We ran DFT-HSE06 on Ga3AlInBi3Sb2 (P1) and found that its mixing enthalpy with respect to C2 Ga3Al2Bi3Sb2 and C2 Ga3In2Bi3Sb2 is 0.999 meV atom⁻¹.